Simulation summary

According to r²SCAN+U, K2Co3V2O8(OH)2 (C2/m) has a specific heat c$_v$ at 298 K of 0.657 kJ/(kg K).
At the r²SCAN+U level, monoclinic TlCrF$_4$ (thallium chromium fluoride) (C2/c, monoclinic) shows a specific heat c$_v$ at 298 K of 0.382 kJ/(kg K).
According to DFT (r2SCAN), orthorhombic Y$_2$TiO$_5$ has a specific heat c$_v$ at 298 K of 0.501 kJ/(kg K).
According to r²SCAN+rVV10, monoclinic KLaSiS$_4$ (P2$_1$, monoclinic) has a specific heat c$_v$ at 298 K of 0.462 kJ/(kg K).
At the r²SCAN+rVV10 level, tetragonal Ag$_4$HfTe$_4$ (silver hafnium telluride) (I-42m, tetragonal) shows a specific heat c$_v$ at 298 K of 0.195 kJ/(kg K).
At the r²SCAN+rVV10 level, tetragonal BaGaAlSe$_4$ (barium gallium aluminum selenide) (P4/nbm, tetragonal) shows a specific heat c$_v$ at 298 K of 0.297 kJ/(kg K).
According to DFT (r2SCAN), orthorhombic mercuric sulfate (Pmn2$_1$, orthorhombic) has a specific heat c$_v$ at 298 K of 0.343 kJ/(kg K).
At the DFT (r2SCAN) level, trigonal ordered Mg$_{0.125}$Zn$_{0.875}$O (P3m1, trigonal) shows a specific heat c$_v$ at 298 K of 0.517 kJ/(kg K).